Relaxed structures from a DFT study of a Si dangling bond (backed by three Si, a model of the Pb1 centre) near the interface of SiO2 on Si(001) (model 2)

They can include metastable forms and reference structures, such as a clean host or a free molecule. Learned potentials proposed many of the starting structures, and made any amorphous part.

A reaction's end (H7O85Si167, net moment 1 μB), relaxed in r2SCAN:
259
Lattice="12.1738 0 0 0 12.1738 0 0.0833 -0.0539 29.9199" pbc="T T T"
Si 8.988 6.882 0.24
H 1.54 8.991 0.54
Si 7.026 10.737 0.536
Si 4.089 5.256 0.675
O 7.779 7.892 0.657
Si 0.954 0.414 0.845
O 8.485 5.499 0.919
H 3.53 1.25 1.123
Si 10.052 2.99 1.101
O 3.838 6.809 1.071
Si 11.046 7.65 1.144
Si 4.918 1.76 1.227
Si 0.009 4.092 1.226
O 2.133 11.522 1.246
Si 10.931 11.626 1.249
Si 7.303 8.828 1.939
O 2.97 9.109 1.903
Si 6.146 0.042 2.216
Si 8.702 4.554 2.243
Si 1.123 2.342 2.305
Si 4.73 3.759 2.375
Si 3.534 7.649 2.441
Si 11.01 9.616 2.411
Si 9.923 1.12 2.481
Si 12.034 6.039 2.488
Si 2.535 10.587 2.525
Si 5.585 7.995 3.523
Si 7.93 0.641 3.641
Si 6.724 4.249 3.559
Si 9.05 9.159 3.595
Si 2.953 2.995 3.684
Si 1.781 6.666 3.716
Si 4.383 11.485 3.661
Si 10.246 5.434 3.831
Si 0.62 10.2 3.826
Si 11.637 1.798 3.88
Si 6.122 6.112 4.909
Si 3.672 1.156 4.992
Si 7.298 2.45 5.005
Si 9.634 7.335 5.045
Si 4.945 9.694 5.049
Si 8.492 10.963 5.009
Si 2.382 4.824 5.059
Si 0.034 12.086 5.128
Si 10.95 3.631 5.17
Si 1.211 8.418 5.18
Si 4.281 5.465 6.319
Si 1.882 0.543 6.421
Si 5.48 1.812 6.369
Si 9.098 3.009 6.443
Si 7.854 6.691 6.412
Si 11.49 7.869 6.443
Si 3.094 9.079 6.417
Si 6.716 10.338 6.422
Si 10.324 11.52 6.407
Si 0.602 4.253 6.489
Si 4.875 3.645 7.728
Si 6.091 -0.009 7.752
Si 9.727 1.169 7.774
Si 1.239 2.38 7.775
Si 8.492 4.857 7.773
Si 12.135 6.071 7.826
Si 3.671 7.255 7.758
Si 7.279 8.511 7.786
Si 10.93 9.712 7.789
Si 2.475 10.905 7.786
Si 7.913 0.564 9.127
Si 11.576 1.759 9.126
Si 3.057 3.02 9.122
Si 6.681 4.235 9.137
Si 1.824 6.696 9.132
Si 5.458 7.901 9.144
Si 9.106 9.102 9.14
Si 0.613 10.316 9.124
Si 4.286 11.553 9.132
Si 10.311 5.443 9.164
Si 3.661 1.187 10.502
Si 7.282 2.374 10.477
Si 10.937 3.58 10.472
Si 2.434 4.855 10.466
Si 6.092 6.083 10.489
Si 9.722 7.298 10.503
Si 1.218 8.518 10.516
Si 4.863 9.739 10.504
Si 8.52 10.927 10.506
Si 12.188 12.117 10.521
Si 9.111 2.944 11.825
Si 0.593 4.231 11.798
Si 4.266 5.465 11.826
Si 1.852 0.549 11.885
Si 5.477 1.776 11.877
Si 7.905 6.714 11.863
Si 11.539 7.921 11.866
Si 3.036 9.169 11.877
Si 6.689 10.35 11.856
Si 10.357 11.487 11.883
Si 8.495 4.809 13.104
Si 12.117 6.052 13.141
Si 9.705 1.12 13.222
Si 1.241 2.424 13.15
Si 4.896 3.641 13.187
Si 3.68 7.318 13.152
Si 7.345 8.582 13.233
Si 10.973 9.704 13.335
Si 6.027 12.111 13.275
Si 2.423 10.928 13.36
Si 1.795 6.719 14.39
Si 11.591 1.779 14.463
Si 3.074 3.021 14.511
Si 6.734 4.252 14.538
Si 10.265 5.41 14.477
Si 5.51 7.941 14.522
Si 7.863 0.503 14.61
Si 9.129 9.148 14.717
Si 0.591 10.33 14.778
Si 4.26 11.485 14.761
Si 2.534 4.963 15.704
Si 10.963 3.584 15.791
Si 6.345 6.185 15.828
Si 7.392 2.43 15.863
Si 9.395 7.095 15.884
Si 12.14 0.128 16.03
Si 3.659 1.267 15.973
Si 1.152 8.331 15.982
Si 4.853 9.552 16.126
Si 8.48 10.968 16.168
O 7.861 6.636 16.448
Si 0.602 4.467 16.964
Si 4.215 6.013 17.042
Si 11.48 7.272 17.141
Si 5.558 1.972 17.207
Si 9.342 2.589 17.199
Si 10.091 0.26 17.261
Si 3.204 8.206 17.299
Si 1.786 0.892 17.355
O 12.117 5.838 17.616
Si 6.742 9.939 17.553
O 5.303 3.312 18.097
H 2.153 11.932 18.241
O 6.027 0.831 18.256
Si 1.448 2.979 18.523
O 11.33 8.079 18.538
O 9.128 3.36 18.659
Si 4.256 4.383 18.714
O 2.993 8.516 18.904
Si 6.015 11.591 19.026
O 2.877 3.587 19.051
O 9.881 10.149 19.198
O 8.828 7.823 19.429
Si 7.275 8.371 19.357
Si 10.469 11.642 19.419
O 6.246 7.102 19.497
Si 10.232 8.628 19.564
O 4.517 11.361 19.615
O 0.459 2.897 19.806
O 12.042 11.664 19.868
O 4.864 4.92 20.113
Si 8.893 3.201 20.258
O 7.048 11.686 20.277
O 7.875 1.976 20.517
Si 2.933 8.32 20.512
H 7.055 9.183 20.576
O 9.63 0.064 20.675
Si 5.372 6.351 20.66
O 2.313 0.02 20.796
Si 8.1 0.464 21.042
O 10.3 2.873 20.98
O 8.24 4.499 20.983
O 4.066 7.258 21.004
O 1.435 7.9 20.954
O 10.962 8.641 20.996
Si 3.642 11.267 20.967
Si 11.884 2.728 21.219
O 3.237 9.731 21.222
Si 0.74 12.083 21.181
Si 12.19 7.887 21.735
O 0.149 1.282 21.791
O 11.716 6.346 21.807
O 6.309 5.998 21.943
O 4.543 11.731 22.216
O 0.129 3.827 22.309
Si 7.345 4.796 22.317
O 0.658 10.941 22.295
H 7.913 0.347 22.49
O 6.597 3.424 22.772
Si 12.016 5.266 22.958
O 0.108 8.602 23.197
O 8.258 5.242 23.586
Si 12.221 10.182 23.566
O 4.969 1.578 23.745
O 1.156 5.776 23.727
Si 4.588 0.017 23.758
O 10.714 10.738 23.788
O 10.825 5.287 24.032
Si 6.114 2.64 24.107
O 3.126 11.945 24.412
Si 9.428 4.783 24.616
O 5.692 11.386 24.605
O 9.538 3.166 24.706
O 7.324 1.841 24.847
O 8.2 10.664 24.75
O 6.355 8.871 24.922
O 0.971 10.475 24.871
O 3.242 5.239 25.018
O 5.638 6.332 24.95
Si 9.725 11.098 25.018
O 5.476 3.729 25.105
O 9.676 0.54 25.223
Si 1.652 5.379 25.198
Si 6.724 10.392 25.326
Si 8.837 1.911 25.438
Si 4.747 5.098 25.505
Si 2.392 10.98 25.473
O 1.012 3.926 25.579
O 3.359 9.729 25.825
Si 6.088 7.593 25.854
O 9.209 5.427 26.088
O 1.236 6.547 26.241
O 10.285 10.181 26.221
O 2.912 2.426 26.666
O 7.413 7.242 26.706
Si 1.38 2.915 26.798
O 0.456 1.56 26.855
O 4.895 7.91 26.896
O 2.146 11.727 26.886
O 8.79 2.234 27.019
O 6.657 10.537 26.958
O 4.715 5.165 27.122
H 3.636 2.705 27.237
Si 3.759 8.993 27.218
Si 8.278 6.004 27.279
O 11.994 8.489 27.437
Si 1.071 7.436 27.592
Si 11.117 9.863 27.562
Si 0.905 0.219 27.676
O 7.283 4.805 27.752
O 2.445 8.282 27.82
O 11.999 11.203 27.832
O 5.409 2.921 28.097
O 1.096 3.773 28.125
Si 5.753 4.513 28.161
O 5.493 0.289 28.265
O 4.405 10.044 28.289
Si 5.825 10.861 28.342
O 9.279 0.146 28.493
Si 8.877 1.716 28.531
O 9.127 6.551 28.547
O 0.917 6.351 28.808
O 9.993 9.777 28.75
Si 5.856 1.67 29.043
O 1.304 0.687 29.18
O 7.451 1.819 29.279
Si 1.287 4.828 29.315
H 1.564 9.858 29.281
O 9.874 2.637 29.408
O 5.471 5.141 29.614
Si 9.4 11.085 29.578
O 2.862 4.73 29.76
O 0.986 9.351 29.861

A reaction's end (H7O85Si167, net moment 1 μB), relaxed in r2SCAN:
259
Lattice="12.1738 0 0 0 12.1738 0 0.0833 -0.0539 29.9199" pbc="T T T"
O 0.185 8.576 0.029
Si 9.153 7.009 0.169
H 1.079 8.655 0.387
Si 7.014 10.734 0.531
Si 4.081 5.244 0.67
O 7.915 7.933 0.692
Si 0.923 0.372 0.821
O 8.771 5.612 0.896
H 3.521 1.22 1.139
Si 10.037 2.973 1.085
O 3.858 6.785 1.111
Si 11.245 7.888 1.071
Si 4.907 1.75 1.228
Si 12.17 4.027 1.197
H 1.227 6.399 1.249
O 2.034 11.384 1.151
Si 10.895 11.624 1.265
Si 7.332 8.843 1.945
O 2.917 9.059 1.907
Si 6.145 0.039 2.214
Si 8.783 4.62 2.2
Si 1.137 2.304 2.295
Si 0.094 6.123 2.286
Si 4.736 3.756 2.366
Si 9.908 1.132 2.487
Si 3.537 7.634 2.471
Si 10.971 9.681 2.539
Si 2.501 10.549 2.479
Si 6.758 4.299 3.506
Si 5.601 8.012 3.514
Si 7.922 0.653 3.644
Si 4.354 11.485 3.62
Si 2.958 3.002 3.683
Si 9.011 9.192 3.657
Si 10.332 5.465 3.784
Si 1.821 6.685 3.815
Si 11.645 1.801 3.87
Si 0.636 10.233 3.871
Si 6.139 6.128 4.895
Si 3.681 1.161 4.979
Si 7.318 2.496 4.972
Si 9.672 7.342 5.033
Si 4.947 9.716 5.033
Si 8.485 11.002 5.046
Si 11.003 3.665 5.139
Si 2.41 4.817 5.092
Si 1.228 8.451 5.227
Si 0.051 12.117 5.155
Si 5.499 1.836 6.344
Si 4.313 5.475 6.326
Si 1.904 0.569 6.435
Si 9.126 3.048 6.407
Si 7.879 6.692 6.395
Si 3.121 9.104 6.436
Si 6.705 10.363 6.428
Si 10.337 11.543 6.422
Si 0.626 4.262 6.508
Si 11.502 7.892 6.461
Si 6.1 0.022 7.749
Si 4.896 3.654 7.73
Si 9.745 1.207 7.763
Si 1.257 2.395 7.794
Si 8.512 4.87 7.768
Si 12.148 6.085 7.832
Si 3.691 7.267 7.76
Si 7.295 8.522 7.769
Si 10.935 9.732 7.803
Si 2.493 10.929 7.797
Si 7.928 0.591 9.118
Si 11.587 1.775 9.132
Si 3.078 3.038 9.13
Si 6.702 4.244 9.136
Si 1.841 6.711 9.134
Si 5.48 7.91 9.14
Si 9.109 9.118 9.142
Si 0.627 10.331 9.128
Si 4.302 11.581 9.139
Si 10.324 5.457 9.167
Si 3.674 1.207 10.512
Si 7.297 2.388 10.481
Si 10.948 3.596 10.478
Si 2.449 4.872 10.471
Si 6.109 6.094 10.487
Si 9.73 7.313 10.503
Si 1.231 8.532 10.518
Si 4.881 9.754 10.497
Si 8.528 10.948 10.5
Si 12.197 12.13 10.524
Si 9.123 2.956 11.83
Si 0.606 4.245 11.801
Si 4.281 5.479 11.828
Si 1.862 0.563 11.887
Si 5.491 1.791 11.883
Si 7.916 6.724 11.866
Si 11.55 7.934 11.865
Si 3.052 9.182 11.874
Si 6.701 10.366 11.854
Si 10.365 11.498 11.883
Si 8.504 4.819 13.108
Si 12.126 6.065 13.142
Si 9.714 1.129 13.225
Si 1.25 2.436 13.153
Si 4.906 3.655 13.19
Si 3.693 7.332 13.151
Si 7.354 8.596 13.231
Si 10.981 9.715 13.334
Si 6.035 12.122 13.276
Si 2.433 10.939 13.358
Si 1.805 6.731 14.388
Si 11.601 1.788 14.465
Si 3.083 3.033 14.512
Si 6.743 4.261 14.543
Si 10.275 5.421 14.478
Si 5.52 7.953 14.522
Si 7.872 0.509 14.61
Si 9.138 9.158 14.717
Si 0.601 10.34 14.775
Si 4.268 11.495 14.761
Si 2.541 4.974 15.703
Si 10.97 3.592 15.79
Si 6.354 6.196 15.829
Si 7.397 2.433 15.863
Si 9.403 7.105 15.884
Si 12.147 0.134 16.03
Si 3.663 1.275 15.972
Si 1.16 8.341 15.98
Si 4.858 9.561 16.127
Si 8.485 10.975 16.17
O 7.869 6.646 16.448
Si 0.609 4.476 16.964
Si 4.221 6.023 17.043
Si 11.488 7.282 17.139
Si 5.562 1.975 17.208
Si 9.348 2.594 17.195
Si 10.097 0.264 17.262
Si 3.208 8.215 17.301
Si 1.792 0.899 17.355
O 12.124 5.847 17.614
Si 6.744 9.945 17.556
O 5.309 3.319 18.09
H 2.162 11.941 18.244
O 6.019 0.833 18.262
Si 1.45 2.985 18.522
O 11.337 8.088 18.535
O 9.125 3.368 18.65
Si 4.259 4.387 18.709
O 2.993 8.523 18.905
O 2.882 3.59 19.046
Si 6.011 11.592 19.031
O 9.876 10.147 19.197
O 8.831 7.817 19.417
Si 7.279 8.371 19.355
Si 10.47 11.637 19.419
O 6.244 7.107 19.5
Si 10.233 8.626 19.561
O 4.515 11.36 19.625
O 0.462 2.901 19.805
O 12.042 11.652 19.866
O 4.867 4.92 20.109
Si 8.887 3.199 20.248
O 7.047 11.683 20.279
O 7.874 1.969 20.498
Si 2.929 8.32 20.514
H 7.071 9.183 20.576
O 9.631 0.06 20.674
Si 5.37 6.352 20.659
O 2.308 0.009 20.809
Si 8.101 0.463 21.039
O 10.295 2.868 20.965
O 8.228 4.491 20.976
O 4.061 7.254 21.001
O 1.431 7.9 20.952
O 10.957 8.632 20.995
Si 3.641 11.263 20.979
Si 11.878 2.722 21.213
O 3.238 9.726 21.231
Si 0.732 12.072 21.186
Si 12.186 7.88 21.735
O 0.14 1.276 21.783
O 11.718 6.338 21.805
O 6.302 5.993 21.942
O 4.541 11.73 22.228
O 0.112 3.814 22.311
Si 7.326 4.778 22.307
O 0.634 10.937 22.303
H 7.914 0.356 22.487
O 6.566 3.405 22.744
Si 12.007 5.256 22.958
O 0.101 8.593 23.197
O 8.237 5.211 23.58
Si 12.195 10.172 23.571
O 1.155 5.749 23.72
Si 4.567 0.008 23.774
O 4.933 1.576 23.767
O 10.68 10.708 23.786
O 10.807 5.285 24.023
Si 6.101 2.628 24.091
O 3.11 11.891 24.415
Si 9.412 4.781 24.616
O 5.674 11.396 24.633
O 9.531 3.167 24.737
O 7.32 1.823 24.807
O 8.167 10.64 24.761
O 0.93 10.477 24.883
O 3.237 5.152 25.016
O 5.584 6.346 24.956
O 6.282 8.874 24.961
Si 9.693 11.082 25.015
O 5.517 3.733 25.103
O 9.655 0.526 25.205
Si 1.655 5.37 25.195
Si 8.818 1.896 25.43
Si 6.693 10.386 25.35
Si 4.744 5.076 25.506
Si 2.36 10.951 25.49
O 0.96 3.952 25.623
Si 6.011 7.593 25.889
O 3.276 9.673 25.877
O 9.179 5.46 26.069
O 1.313 6.601 26.186
O 10.248 10.185 26.231
O 2.909 2.406 26.52
O 7.346 7.244 26.731
O 0.442 1.516 26.815
Si 1.377 2.867 26.761
O 4.814 7.884 26.938
O 2.144 11.725 26.89
O 8.738 2.193 27.016
O 6.638 10.534 26.983
H 3.618 2.609 27.14
O 4.741 5.148 27.123
Si 8.271 6.039 27.277
O 11.953 8.449 27.339
Si 3.681 8.969 27.288
Si 11.107 9.831 27.544
Si 1.033 7.407 27.573
Si 0.885 0.188 27.669
O 7.317 4.828 27.804
O 11.997 11.159 27.835
O 2.371 8.277 27.943
O 5.451 2.913 28.095
O 1.179 3.622 28.158
Si 5.777 4.509 28.169
O 5.453 0.279 28.275
O 4.377 10.03 28.316
Si 5.789 10.851 28.356
O 9.297 0.118 28.486
Si 8.863 1.679 28.527
O 9.174 6.641 28.486
O 0.825 6.206 28.665
O 9.993 9.743 28.753
Si 5.849 1.654 29.046
O 1.252 0.695 29.169
O 7.447 1.75 29.299
Si 1.284 4.756 29.285
O 9.853 2.618 29.393
O 5.474 5.131 29.623
Si 9.39 11.056 29.572
O 2.863 4.743 29.734

A reaction's end (H7O85Si167, net moment 1 μB), relaxed in r2SCAN:
259
Lattice="12.1738 0 0 0 12.1738 0 0.0833 -0.0539 29.9199" pbc="T T T"
Si 9.157 7 0.199
O 0.507 8.299 0.377
Si 7.013 10.754 0.51
Si 4.045 5.229 0.649
O 7.958 8.01 0.625
Si 0.916 0.408 0.822
O 8.687 5.645 0.94
H 1.27 8.644 0.915
O 3.678 6.761 1.047
H 3.505 1.23 1.055
Si 10.037 3.019 1.083
O 2 11.393 1.149
Si 4.889 1.755 1.199
Si 0.005 4.104 1.227
Si 11.196 7.783 1.317
Si 10.888 11.659 1.252
Si 7.326 8.857 1.915
O 2.776 9.036 1.856
Si 6.126 0.046 2.195
Si 8.73 4.611 2.222
Si 1.118 2.328 2.305
Si 4.702 3.752 2.355
Si 3.468 7.622 2.431
Si 9.892 1.163 2.479
Si 2.467 10.561 2.483
Si 12.043 6.013 2.569
Si 10.959 9.732 2.553
Si 6.716 4.279 3.504
Si 5.559 8 3.451
Si 7.902 0.655 3.629
Si 8.984 9.172 3.641
Si 4.342 11.471 3.6
Si 2.942 2.991 3.686
Si 1.785 6.654 3.784
Si 11.619 1.815 3.879
Si 10.221 5.432 3.869
Si 0.622 10.249 3.897
Si 6.09 6.126 4.865
Si 3.657 1.142 4.968
Si 7.284 2.481 4.97
Si 4.919 9.69 5.001
Si 8.464 10.995 5.027
Si 2.383 4.804 5.089
Si 9.622 7.345 5.069
Si 10.943 3.637 5.193
Si 1.191 8.429 5.211
Si 0.024 12.13 5.168
Si 5.469 1.821 6.343
Si 4.282 5.471 6.321
Si 1.883 0.564 6.438
Si 9.073 3.018 6.439
Si 7.819 6.695 6.398
Si 3.091 9.085 6.417
Si 6.677 10.348 6.406
Si 10.307 11.536 6.425
Si 0.596 4.252 6.513
Si 11.474 7.876 6.473
Si 6.075 0.003 7.739
Si 4.869 3.647 7.724
Si 9.708 1.186 7.779
Si 1.236 2.388 7.797
Si 8.475 4.868 7.764
Si 12.13 6.077 7.84
Si 3.664 7.259 7.758
Si 7.258 8.521 7.771
Si 10.917 9.727 7.8
Si 2.466 10.914 7.786
Si 7.895 0.568 9.124
Si 11.562 1.765 9.13
Si 3.056 3.033 9.131
Si 6.671 4.237 9.134
Si 1.822 6.705 9.137
Si 5.449 7.909 9.142
Si 9.086 9.109 9.133
Si 0.604 10.327 9.126
Si 4.276 11.566 9.13
Si 10.296 5.449 9.159
Si 3.654 1.196 10.504
Si 7.272 2.378 10.476
Si 10.926 3.59 10.474
Si 2.432 4.867 10.473
Si 6.083 6.089 10.484
Si 9.711 7.306 10.498
Si 1.211 8.528 10.518
Si 4.857 9.749 10.499
Si 8.508 10.933 10.505
Si 12.177 12.124 10.526
Si 9.102 2.948 11.825
Si 0.586 4.241 11.798
Si 4.262 5.474 11.83
Si 1.845 0.556 11.886
Si 5.47 1.783 11.88
Si 7.897 6.719 11.86
Si 11.53 7.929 11.863
Si 3.031 9.178 11.876
Si 6.681 10.356 11.856
Si 10.346 11.49 11.884
Si 1.238 2.433 13.147
Si 8.489 4.815 13.101
Si 12.111 6.062 13.139
Si 9.697 1.124 13.22
Si 4.892 3.65 13.188
Si 3.676 7.328 13.152
Si 7.339 8.587 13.23
Si 10.968 9.709 13.332
Si 6.02 12.117 13.275
Si 2.419 10.935 13.359
Si 1.79 6.728 14.39
Si 11.587 1.784 14.456
Si 3.07 3.029 14.51
Si 6.73 4.26 14.537
Si 10.259 5.418 14.474
Si 5.506 7.947 14.522
Si 7.856 0.508 14.608
Si 9.126 9.15 14.713
Si 0.588 10.334 14.775
Si 4.256 11.491 14.762
Si 2.532 4.971 15.703
Si 10.963 3.59 15.783
Si 6.343 6.192 15.829
Si 7.387 2.437 15.859
Si 9.392 7.1 15.886
Si 12.14 0.134 16.023
Si 3.658 1.275 15.971
Si 1.149 8.338 15.986
Si 4.85 9.558 16.126
Si 8.479 10.972 16.161
O 7.857 6.643 16.453
Si 0.599 4.473 16.959
Si 4.213 6.018 17.044
Si 11.478 7.276 17.143
Si 5.556 1.981 17.207
Si 9.343 2.591 17.184
Si 10.09 0.264 17.251
Si 1.786 0.898 17.349
Si 3.203 8.211 17.3
Si 6.745 9.941 17.547
O 12.113 5.841 17.618
O 5.299 3.313 18.11
H 2.152 11.939 18.236
O 6.032 0.836 18.252
Si 1.448 2.985 18.515
O 11.331 8.074 18.548
O 9.132 3.363 18.646
Si 4.253 4.389 18.717
O 2.997 8.521 18.909
Si 6.019 11.594 19.015
O 2.872 3.598 19.057
O 9.884 10.152 19.197
O 8.829 7.83 19.446
Si 7.276 8.379 19.354
Si 10.469 11.647 19.407
O 6.25 7.105 19.495
Si 10.235 8.633 19.568
O 4.519 11.363 19.603
O 0.456 2.897 19.798
O 12.041 11.665 19.861
O 4.862 4.928 20.12
Si 8.893 3.203 20.241
O 7.046 11.691 20.274
O 7.869 1.984 20.506
Si 2.943 8.329 20.515
H 7.046 9.188 20.574
O 9.63 0.072 20.663
Si 5.379 6.358 20.659
O 2.316 0.029 20.784
Si 8.1 0.471 21.029
O 10.294 2.867 20.971
O 8.251 4.51 20.961
O 4.079 7.271 21.014
O 1.447 7.906 20.966
O 10.97 8.653 21.001
Si 3.646 11.278 20.953
Si 11.877 2.722 21.205
O 3.245 9.743 21.226
Si 0.744 12.087 21.167
Si 12.197 7.898 21.736
O 0.148 1.281 21.786
O 11.718 6.358 21.817
O 6.324 6.006 21.941
O 4.546 11.759 22.2
O 0.112 3.822 22.3
Si 7.372 4.812 22.3
O 0.674 10.943 22.284
H 7.916 0.359 22.479
O 6.628 3.441 22.769
Si 12.035 5.265 22.947
O 0.118 8.61 23.204
O 8.311 5.256 23.555
Si 12.237 10.194 23.557
Si 4.603 0.036 23.741
O 4.988 1.599 23.745
O 1.219 5.742 23.67
O 10.733 10.756 23.781
Si 6.151 2.646 24.096
O 10.88 5.3 24.066
O 3.144 11.963 24.406
Si 9.459 4.811 24.615
O 5.707 11.397 24.581
O 9.56 3.196 24.737
O 8.221 10.697 24.743
O 7.361 1.834 24.819
O 6.386 8.891 24.927
O 0.983 10.493 24.866
O 3.327 5.259 24.996
O 5.729 6.347 24.971
Si 9.747 11.121 25.009
O 5.538 3.736 25.113
Si 1.732 5.347 25.129
O 9.715 0.561 25.229
Si 6.745 10.42 25.313
Si 8.859 1.923 25.439
O 1.119 3.892 25.525
Si 4.828 5.115 25.504
Si 2.408 10.998 25.463
O 3.358 9.731 25.811
Si 6.124 7.626 25.877
O 9.212 5.481 26.073
O 1.281 6.526 26.165
O 10.304 10.19 26.211
O 0.481 1.545 26.815
O 2.922 2.411 26.823
Si 1.389 2.906 26.79
O 7.441 7.308 26.762
O 4.895 7.927 26.886
O 6.674 10.568 26.942
O 2.179 11.739 26.879
O 8.771 2.231 27.022
O 4.782 5.186 27.12
Si 3.768 9.021 27.214
H 3.651 2.831 27.289
Si 8.335 6.073 27.297
O 12.024 8.486 27.431
Si 1.112 7.44 27.47
Si 11.14 9.875 27.544
Si 0.935 0.219 27.67
O 7.351 4.894 27.836
O 2.444 8.3 27.818
O 12.04 11.19 27.831
O 5.498 2.972 28.108
O 0.972 3.816 28.054
O 5.506 0.327 28.227
Si 5.812 4.565 28.189
O 4.42 10.074 28.269
Si 5.836 10.899 28.321
O 9.308 0.133 28.47
Si 8.892 1.701 28.529
O 9.265 6.629 28.514
O 0.961 6.367 28.748
O 10.042 9.769 28.753
Si 5.881 1.687 29.038
O 1.277 0.734 29.169
O 7.478 1.786 29.304
Si 1.28 4.786 29.283
O 9.898 2.63 29.387
O 2.869 4.675 29.647
O 5.462 5.193 29.63
Si 9.393 11.076 29.567
H 0.913 7.434 29.767
